Computed values

Formula; Space group; Theory; Result
C1 Se1 Zr2; R3̄m; r2SCAN meta-GGA; "shortest Zr–C bond length 2.34 angstrom; shortest Zr–Se bond length 2.82 angstrom"
Ce2 Cl2 O17 Te7; P2/c; r2SCAN meta-GGA; "number of electrons in occupied 5p states per Te atom 1.9; occupied Te 5p band center relative to the valence band maximum -4.25 eV; number of electrons in occupied 3p states per Cl atom 5.7; occupied Cl 3p band center relative to the valence band maximum -0.84 eV; number of electrons in occupied 2p states per O atom 4.9; occupied O 2p band center relative to the valence band maximum -2.64 eV"
Fe1 Ir3; I4/mmm; r2SCAN meta-GGA; V/N 14 Å3/atom
Pd1 Si1 Te3; C2/m; r2SCAN+rVV10; m_e* 0.35 mₑ
Rh1 Sc1 Zn4; F4̄3m; r2SCAN meta-GGA; compression modulus 133 GPa
Ca3Zn3Al; C2/m; r2SCAN meta-GGA; "number of electrons in occupied 3d states per Zn atom 10; centre of gravity of the occupied Zn 3d states with respect to the Fermi energy -7.36 eV; number of electrons in occupied 3p states per Al atom 3.3; centre of gravity of the occupied Al 3p states with respect to the Fermi energy -2.19 eV"
La3 N2; P3̄m1; r2SCAN+rVV10; "mean Bader atomic volume of lanthanum 26.9 Å^3; mean Bader atomic volume of nitrogen 15.8 Å^3"
La2Ni3Si2; C2/m; r2SCAN meta-GGA; "lightness (L*) 78; CIE 1976 a* coordinate 0.00; CIELAB b* 2; C* (CIELAB color) 2"